First-principles data

## Ge3 Si4 Sn3 [R3m, no. 160]
DFT (PBEsol) results
lattice parameter along the a axis: 4.129 Å
unit cell dimension c: 50.63 Å

## As1 Mn3 Ni3 P2 [P-6, no. 174]
MACE-MPA-0 (machine-learned potential) results
elastic tensor component C44: 76.73 GPa
Poisson's ratio (Voigt–Reuss–Hill average): 0.248